According to r2SCAN+rVV10, originally adsorbate-free Ge(100) with buckled dimer rows in p(2×2) order, with 7.8 I nm⁻² added by adsorption (1.28 nm² surface cell) (remark: a rebuilt layer, which a real surface needn't reach) has a pre-modification mean Bader charge, lifted surface Ge bonded to 2 added I of 0.03 e and a Bader charge after modification (mean), lifted surface Ge bonded to 2 added I of 0.47 e.
According to r2SCAN+rVV10, Br/GaAs(110) with 11.8 Br atoms nm⁻² adsorbed on the originally clean surface (1.35 nm² surface cell) (remark: a rebuilt layer, which a real surface needn't reach) has a pre-modification mean Bader charge, lifted surface Ga bonded to 2 added Br of 0.68 e and a Bader charge after modification (mean), lifted surface Ga bonded to 2 added Br of 1.06 e.
At the r2SCAN+rVV10 level, initially bare ZrN(100), after adsorbing 28.6 H per nm² (0.84 nm² cell) (remark: a rebuilt layer, which a real surface needn't reach) shows a mean net atomic charge (Bader) before modification, surface Zr that gains 1 added H neighbours of 1.91 e, an avg. Bader partial charge, surface Zr carrying 1 added H, after modification of 1.95 e, an initial mean bond distance to back-bonded N neighbours, intact bonds, for surface Zr that takes up 1 added H of 2.288 angstrom and a ⟨d(Zr–N)⟩ of the intact back bonds after modification for surface Zr bonded to 1 of the added H atoms of 2.273 angstrom.
At the r2SCAN+rVV10 level, H-covered Rh(111) at a coverage of 24.1 H atoms/nm², starting from the clean surface (0.75 nm² surface cell) (remark: a rebuilt layer, which a real surface needn't reach; r2SCAN+rVV10's magnetism here may be an artefact) shows a mean net atomic charge (Bader) before modification, surface Rh that gains 3 added H neighbours of -0.03 e, an avg. Bader partial charge, surface Rh carrying 3 added H, after modification of 0.11 e, an average backbond length to Rh before the modification for surface Rh bound to 3 of the added H (intact backbonds only) of 2.669 angstrom and an average backbond length to Rh after the modification for surface Rh bound to 3 of the added H (intact backbonds only) of 2.694 angstrom.
At the r2SCAN+rVV10 level, Si0.5Ge0.5(100)-(2×1), with one H on each dimer atom, after adsorbing 3.3 HCl per nm² (1.23 nm² cell) (remark: a rebuilt layer, which a real surface needn't reach; one random arrangement of the alloy) shows a mean net atomic charge (Bader) before modification, surface Ge that gains 1 added H neighbours of 0.09 e, an avg. Bader partial charge, surface Ge carrying 1 added H, after modification of 0.45 e, a mean length of the intact back bonds to Ge, Si before the modification (surface Ge bonded to 1 H of the added atoms) of 2.412 Å and a mean length of the intact back bonds to Ge, Si after the modification (surface Ge bonded to 1 H of the added atoms) of 2.385 Å.
At the r2SCAN+rVV10 level, an originally pristine β-phase Si3N4(10-10) surface that has adsorbed 1.5 HBr per square nanometer (1.32 nm² surface cell) (remark: a rebuilt layer, which a real surface needn't reach) shows a mean net atomic charge (Bader) before modification, surface Si that gains 1 added Br neighbours of 3.12 e, an avg. Bader partial charge, surface Si carrying 1 added Br, after modification of 3.13 e, an initial mean bond distance to back-bonded N neighbours, intact bonds, for surface Si that takes up 1 added Br of 1.644 angstrom and a ⟨d(Si–N)⟩ of the intact back bonds after modification for surface Si bonded to 1 of the added Br atoms of 1.720 angstrom.
According to r2SCAN+rVV10, hydroxyl-terminated bixbyite Y2O3(111) (3.1 bridging OH nm⁻²) with an additional 1.0 HCl nm⁻² adsorbed (1.94 nm² surface cell) (remark: a rebuilt layer, which a real surface needn't reach) has a mean net atomic charge (Bader) before modification, surface Y that gains 1 added Cl neighbours of 2.21 e, an avg. Bader partial charge, surface Y carrying 1 added Cl, after modification of 2.22 e, an initial mean bond distance to back-bonded O neighbours, intact bonds, for surface Y that takes up 1 added Cl of 2.322 angstrom and a ⟨d(Y–O)⟩ of the intact back bonds after modification for surface Y bonded to 1 of the added Cl atoms of 2.325 angstrom.
According to r2SCAN+rVV10, initially bare Cu2O(111), after adsorbing 2.4 HBr per nm² (1.24 nm² cell) (remark: a rebuilt layer, which a real surface needn't reach) has a mean net atomic charge (Bader) before modification, surface O that gains 1 added H neighbours of -1.10 e, an avg. Bader partial charge, surface O carrying 1 added H, after modification of -1.18 e, an initial mean bond distance to back-bonded Cu neighbours, intact bonds, for surface O that takes up 1 added H of 1.829 angstrom and a ⟨d(O–Cu)⟩ of the intact back bonds after modification for surface O bonded to 1 of the added H atoms of 1.905 angstrom.
At the r2SCAN+rVV10 level, hydroxylated monoclinic ZrO2(001), with 7.5 bridging OH per nm², after replacing 1.9 OH per nm² by Cl (1.07 nm² surface cell) shows a mean net atomic charge (Bader) before modification, surface Zr that gains 1 added Cl neighbours of 2.66 e, an avg. Bader partial charge, surface Zr carrying 1 added Cl, after modification of 2.63 e, an initial mean bond distance to back-bonded O neighbours, intact bonds, for surface Zr that takes up 1 added Cl of 2.139 angstrom and a ⟨d(Zr–O)⟩ of the intact back bonds after modification for surface Zr bonded to 1 of the added Cl atoms of 2.130 angstrom.